DFT results

* Sc4N3F3 (C2), +2% uniaxial strain along [100], other dimensions held: GGA-PBEsol electron effective mass m* 1.85 m_0
* YLaSi₂O₇ (C2): SevenNet-0 (machine-learned potential) (remark: without LO-TO splitting) highest optical phonon frequency at Γ 979 1/cm
* Ni4AgCuSn2 (R-3m), +0.8% biaxial strain in the (0001) plane: PET-OMat-S (machine-learned potential) total energy per atom referenced to zero strain 1.482 meV atom⁻¹, mean biaxial stress (tension positive) 2.096 GPa
* TiTaN (Cmmm), strained +5.4% in shear between [100] and [001]: GGA-PBEsol density of electronic states g(E) within roughly 0.2 eV on either side of the Fermi level 0.552 states/eV per atom
* ZnSiN₂ (R3m), using the ZnGeN₂ cell parameters: r2SCAN meta-GGA computed min. direct gap 0.648 eV
* delafossite ScCuO2 (R-3m), +1.2% uniaxial strain along [0001]: GGA-PBEsol (remark: without LO-TO splitting) highest optical phonon frequency at Γ 677 1/cm
* C, free-standing 2D crystal, +2% in-plane uniaxial strain perpendicular to the shortest lattice vector, other dimensions fixed: HSE06 hybrid DFT computed Eg 0.00 eV
* As2Te (Cmce), at 6 GPa: GGA-PBEsol (remark: doubtful: the average over energy may be far from the value at the Fermi level itself, and can even change the other way) density of electronic states g(E) within roughly 0.4 eV on either side of the Fermi level 0.382 states/eV per atom
* 4H-SiC (P63mc): GGA-PBE directionally averaged hole effective mass (harmonic mean) 0.611 m_0 [experiment: hole mass 1 m_e (4H, density-of-states)]
* InBP2 (P-4m2), +3% biaxial strain in the (001) plane: SevenNet-0 (machine-learned potential) lowest optical phonon frequency at Γ (imaginary shown as negative) 139.6 1/cm
* LaMnSi (P4/nmm): r2SCAN meta-GGA (remark: doubtful: it includes the strain energy of another functional's geometry) ΔHf -0.48 eV/atom
* RhCo₄ (R3̄m): GGA-PBEsol ΔHf 0.08 eV/atom
* MgCdZnO3 (P21), +1.5% biaxial strain in the (001) plane: GGA-PBEsol (remark: doubtful: it relaxed to a cell whose proportions differ from the given one's by over 8%) average volume per atom 13.1 Å³/atom
* ordered CdSe₀.₅Te₀.₅ (R3̄m): BLYP ΔHf -0.40 eV/atom
* ordered Ta₀.₅Nb₀.₅ZrO₄ (P4̄m2): MACE-MPA-0 (machine-learned potential) average volume per atom 11.2 Å³/atom
* ordered InGa₀.₅Al₀.₅S₃ (P6̄m2): SevenNet-0 (machine-learned potential) (remark: without LO-TO splitting) highest optical phonon frequency at Γ 384 1/cm
* MoReS₄ (R3m), pressure: 6 GPa: optB88-vdW average volume per atom 16.7 Å³/atom
* ScNbS₄ (I4̄): MACE-MPA-0 (machine-learned potential) (remark: without LO-TO splitting) highest optical phonon frequency at Γ 406 1/cm
* MgCd3Zn2Te6 (P3m1), +1% biaxial strain in the (0001) plane: PBE0@PBE computed Eg 2.44 eV
* TaMoPt2 (Pmm2), on the lattice of WMoPt2: GGA-PBEsol density of electronic states g(E) within roughly 0.2 eV on either side of the Fermi level 0.447 states/eV per atom, average Fermi velocity 5.403 10⁵ m/s
* Bi3Se4Br (C2/m), +0.8% uniaxial strain along [010]: SevenNet-l3i5+D3(BJ) (machine-learned potential) total energy per atom referenced to zero strain 0.260 meV atom⁻¹, applied uniaxial stress (σ > 0 for tension) 0.367 GPa
* W₂PtSe₂Te₄ (P3m1): r2SCAN meta-GGA computed Eg 0.00 eV
* YSc₃O₆ (R3), uniaxial strain ε = +2.4% along [0001]: GGA-PBEsol (remark: doubtful) directionally averaged hole effective mass (harmonic mean) 2.041 m_0
* NaAu₇O₄ (C2/m): r2SCAN meta-GGA electron effective mass m* 1.43 m_0
* Ga2ScSbSe2Te4, sheet: GGA-PBE density of electronic states g(E) within roughly 0.2 eV on either side of the Fermi level 0.291 states/eV per atom
* CoPd (P-6m2): GGA-PBEsol density of electronic states g(E) within roughly 0.2 eV on either side of the Fermi level 1.004 states/eV per atom, average Fermi velocity 3.380 10⁵ m/s, spin polarisation in the vicinity of the Fermi level -72.58 %, highest spin moment of any atom 1.915 μ_B [experiment: CoPd (phase not stated): ordered moment 2 μB (for Co, neutron diffraction)]
* Na₄TeO₅ (P1̄): GGA-PBE electron effective mass m* 0.43 m_0
* Zr₃Nb₂Al₃ (P6₃/mcm): PET-OMAD-S (machine-learned potential) B0 111 GPa
* AgCu₂Sn (P4/mmm): GGA-PBE (remark: without LO-TO splitting) highest optical phonon frequency at Γ 165 1/cm
* Au2CuSn (P-6m2): MS2 computed Eg 0.00 eV
* Fe₃TlTe₃ (P6₃/m), ε = +2% along [0001], all other strain components zero: PET-OMat-S (machine-learned potential) total energy per atom referenced to zero strain 1.474 meV atom⁻¹, applied uniaxial stress (σ > 0 for tension) 0.959 GPa
* TiWC (P3m1), pressure: 5 GPa: r2SCAN meta-GGA lowest optical phonon frequency at Γ (imaginary shown as negative) 185.2 1/cm